Calculations on Ru(C2H5)Cp(CO) adsorbed on Ru(10-15) with rev-vdW-DF2 yield a shortest bond from adsorbate Ru to surface Ru of 2.55 Å, a shortest bond from adsorbate C to surface Ru of 2.02 Å, a shortest bond from adsorbate H to surface Ru of 1.90 Å, a longest Ru-C bond length within the adsorbate of 2.43 Å, a longest C-H bond length within the adsorbate of 1.17 Å and a longest C-C bond length within the adsorbate of 1.53 Å.